DFT results

Sn in Si(001) at −3% strain under Sb at Δμ = −0.29 eV by VASP (PBE) => surface energy 0.660 J/m², clearing potential -0.811 eV, distance to a phase boundary 0.52 eV